DFT results

crystal, method, interface dipole [eV]
Fm-3m Tl2PtCl6(110) on P41212 SiO2(100), r2SCAN+rVV10, 0.319